Simulation summary

Q: What does r2SCAN give for a dilute Cu solute in La3Ir3O11 (Pn-3) (remark: it replaces Ir)?
A: The enthalpy of solution at saturation is 0.83 eV, the solute-induced volume change is -2.5 Å³ per solute atom and the magnetic moment of the solute atom is 0.6 Bohr magnetons.